Simulation summary

crystal & space group & system & method & remark & substitution energy [eV] \\
\hline
HfS$_2$Se$_2$Sn & P3m1 & point defect Cl$_\text{Se}$ (site 2 of 4), 1 out of 16 & rVV10 & - & -1.08 \\
Ag$_5$AuY$_6$ & P2/m & point defect Hg$_\text{Au}$, 1 out of 4 & r2SCAN & - & 0.67 \\
TaAl2 & Pnma & Ti substituting for Ta, 1 in 8 & r2SCAN & - & -0.52 \\
AsNbPTa & P1 & point defect Ti$_\text{Nb}$ (next to 2 As and 4 P), 1 out of 12 & HSE06 & doubtful: it includes the strain energy of another functional's geometry & -0.18 \\
Ga$_5$RhSc & P4/mmm & point defect Au$_\text{Rh}$, 1 out of 4 & r2SCAN & - & 1.88 \\
Ba$_2$Ga$_5$InSr$_3$ & P-6m2 & point defect Sc$_\text{Sr}$ (14-fold site), 1 out of 12 & r²SCAN+SOC & doubtful: it includes the strain energy of another functional's geometry & 0.70 \\
AsHfPZr & P-6m2 & point defect Se$_\text{P}$, 1 out of 8 & PBEsol & - & 0.76 \\
AsInPd$_3$ & P1 & point defect Ag$_\text{In}$ (site 1 of 2), 1 out of 6 & HSE06 & doubtful: it includes the strain energy of another functional's geometry & 1.35 \\
Ge$_3$Ta$_2$Zr$_3$ & P6$_3$/mcm & point defect Nb$_\text{Zr}$, 1 out of 12 & HSE06 & - & 0.92 \\
STe$_2$Zn$_3$ & C222 & point defect Ag$_\text{Zn}$ (next to 4 Te), 1 out of 12 & BEEF-vdW & doubtful: it includes the strain energy of another functional's geometry & 1.07 \\
Co$_5$RhTi$_2$ & I4/mmm & point defect Al$_\text{Co}$ (next to 8 Co and 4 Ti), 1 out of 20 & PBEsol & - & -1.08 \\
S$_2$Se$_2$SnTi & Cm & point defect As$_\text{S}$ (site 3 of 3), 1 out of 12 & LDA & doubtful: it includes the strain energy of another functional's geometry & 1.76 \\
Al$_3$Ga$_5$N$_5$P$_3$ & P3m1 & point defect Ge$_\text{Ga}$ (site 4 of 5), 1 out of 15 & r2SCAN & - & 1.60 \\
AgGa3As2Se2 & P-4m2 & Al substituting for Ga (next to 2 As and 2 Se), 1 in 12 & PET-MAD-S 1.6+D3(BJ) (machine-learned potential) & - & -0.53 \\
Ni$_{12}$Si$_7$Zr$_2$ & P-3 & point defect Ge$_\text{Si}$ (6-fold site), 1 out of 14 & PBEsol & - & 0.44 \\
Mg2NiCu & Fm-3m & Au substituting for Cu, 1 in 8 & MACE-MPA-0 (machine-learned potential) & - & -0.94 \\
Ba$_3$NaO$_6$Ru & R-3c & point defect Y$_\text{Ba}$, 1 out of 12 & MACE-MPA-0 (machine-learned potential) & not the ground state & -1.68 \\
C$_5$Ti$_4$W$_4$ & R3m & point defect Hf$_\text{Ti}$ (3-fold site), 1 out of 8 & r²SCAN+SOC & - & 0.25 \\
Cu$_3$Sn & P6$_3$/mmc & point defect Pb$_\text{Cu}$, 1 out of 18 & HSE06 & doubtful: it includes the strain energy of another functional's geometry & 1.91 \\
FK$_2$N$_2$ & P-1 & point defect Si$_\text{N}$, 1 out of 14 & PBEsol & - & 1.44 \\
Hf$_2$SSe$_5$Sn & P3m1 & point defect Al$_\text{Sn}$, 1 out of 4 & SOGGA & doubtful: it includes the strain energy of another functional's geometry & -0.53 \\
Co$_7$RuTa$_3$Ti & R3m & point defect Pd$_\text{Ru}$, 1 out of 4 & MACE-MPA-0 (machine-learned potential) & - & 0.09 \\
Ca6Mg2O & Fm-3m & N substituting for O, 1 in 4 & LDA & doubtful: it includes the strain energy of another functional's geometry & 2.83 \\
monoclinic MoAl4 & Cm & bismuth dopant on an aluminum site (site 4 of 7), site fraction 1/24 & r²SCAN+D3(BJ) & - & 1.40 \\